At the DFT-r2SCAN level, Ca2Ga4Pd5 (Fmmm, No. 69) shows an imaginary dielectric function ε2 (interband only) at 0.5 eV of 90, an imaginary dielectric function ε2 (interband only) at 0.75 eV of 56, an imaginary dielectric function ε2 (interband only) at 1 eV of 43, an imaginary dielectric function ε2 (interband only) at 1.25 eV of 26, an imaginary dielectric function ε2 (interband only) at 1.5 eV of 18 and an imaginary dielectric function ε2 (interband only) at 2 eV of 12.
According to DFT-r2SCAN, Mn2TiW (P4/mmm, No. 123) has an imaginary dielectric function ε2 (interband only) at 0.5 eV of 7.5, an imaginary dielectric function ε2 (interband only) at 0.75 eV of 5.7, an imaginary dielectric function ε2 (interband only) at 1 eV of 14, an imaginary dielectric function ε2 (interband only) at 1.25 eV of 25, an imaginary dielectric function ε2 (interband only) at 1.5 eV of 37 and an imaginary dielectric function ε2 (interband only) at 2 eV of 49.
At the DFT-r2SCAN level, CaAg4In (F-43m) shows an imaginary dielectric function ε2 (interband only) at 0.5 eV of 103, an imaginary dielectric function ε2 (interband only) at 0.75 eV of 13, an imaginary dielectric function ε2 (interband only) at 1 eV of 6.1, an imaginary dielectric function ε2 (interband only) at 1.25 eV of 25, an imaginary dielectric function ε2 (interband only) at 1.5 eV of 38 and an imaginary dielectric function ε2 (interband only) at 2 eV of 23.
According to DFT-r2SCAN, AgMg2Rh (Fm-3m, No. 225) has an imaginary dielectric function ε2 (interband only) at 0.5 eV of 40, an imaginary dielectric function ε2 (interband only) at 0.75 eV of 33, an imaginary dielectric function ε2 (interband only) at 1 eV of 11, an imaginary dielectric function ε2 (interband only) at 1.25 eV of 11, an imaginary dielectric function ε2 (interband only) at 1.5 eV of 12 and an imaginary dielectric function ε2 (interband only) at 2 eV of 9.4.
At the DFT-r2SCAN level, Ir2La5Zn5 (C2/m, No. 12) shows an imaginary dielectric function ε2 (interband only) at 3 eV of 12 and an imaginary dielectric function ε2 (interband only) at 5 eV of 6.3.
At the DFT-r2SCAN level, Pd5RuSc6 (Cmmm, No. 65) shows an imaginary dielectric function ε2 (interband only) at 3 eV of 6.6 and an imaginary dielectric function ε2 (interband only) at 5 eV of 13.
At the DFT-r2SCAN level, C2Cr2La (I4/mmm, No. 139) shows an imaginary dielectric function ε2 (interband only) at 0.5 eV of 32, an imaginary dielectric function ε2 (interband only) at 0.75 eV of 41, an imaginary dielectric function ε2 (interband only) at 1 eV of 38, an imaginary dielectric function ε2 (interband only) at 1.25 eV of 32, an imaginary dielectric function ε2 (interband only) at 1.5 eV of 27 and an imaginary dielectric function ε2 (interband only) at 2 eV of 17.
According to DFT-r2SCAN, AlCu2Zn (Pmm2, No. 25) has an imaginary dielectric function ε2 (interband only) at 3 eV of 19 and an imaginary dielectric function ε2 (interband only) at 5 eV of 5.5.
According to DFT-r2SCAN, BaAg2Ga2 (I4/mmm) has an imaginary dielectric function ε2 (interband only) at 3 eV of 7.6 and an imaginary dielectric function ε2 (interband only) at 5 eV of 7.4.
According to DFT-r2SCAN, Ag3AuSc (Cm, No. 8) has an imaginary dielectric function ε2 (interband only) at 0.5 eV of 16, an imaginary dielectric function ε2 (interband only) at 0.75 eV of 11, an imaginary dielectric function ε2 (interband only) at 1 eV of 16, an imaginary dielectric function ε2 (interband only) at 1.25 eV of 35, an imaginary dielectric function ε2 (interband only) at 1.5 eV of 42 and an imaginary dielectric function ε2 (interband only) at 2 eV of 19.
According to r2SCAN+rVV10, BiLaSn2 (P4/mmm, No. 123) has an imaginary dielectric function ε2 (interband only) at 0.5 eV of 98, an imaginary dielectric function ε2 (interband only) at 0.75 eV of 53, an imaginary dielectric function ε2 (interband only) at 1 eV of 28, an imaginary dielectric function ε2 (interband only) at 1.25 eV of 24, an imaginary dielectric function ε2 (interband only) at 1.5 eV of 23 and an imaginary dielectric function ε2 (interband only) at 2 eV of 20.
At the DFT-r2SCAN level, Ir6Y5Zr (Immm, No. 71) shows an imaginary dielectric function ε2 (interband only) at 3 eV of 8.9 and an imaginary dielectric function ε2 (interband only) at 5 eV of 12.
According to DFT-r2SCAN, Ba2Pd3Zn (Pmm2) has an imaginary dielectric function ε2 (interband only) at 0.5 eV of 16, an imaginary dielectric function ε2 (interband only) at 0.75 eV of 14, an imaginary dielectric function ε2 (interband only) at 1 eV of 15, an imaginary dielectric function ε2 (interband only) at 1.25 eV of 12, an imaginary dielectric function ε2 (interband only) at 1.5 eV of 12 and an imaginary dielectric function ε2 (interband only) at 2 eV of 13.
According to DFT-r2SCAN, OsTb3 (Pnma, No. 62) has an imaginary dielectric function ε2 (interband only) at 3 eV of 16 and an imaginary dielectric function ε2 (interband only) at 5 eV of 6.6.
At the DFT-r2SCAN level, CrMnNbTa (P4mm, No. 99) shows an imaginary dielectric function ε2 (interband only) at 3 eV of 28 and an imaginary dielectric function ε2 (interband only) at 5 eV of 16.
According to DFT-r2SCAN, Au (R-3m) has an imaginary dielectric function ε2 (interband only) at 3 eV of 7.3 and an imaginary dielectric function ε2 (interband only) at 5 eV of 4.4.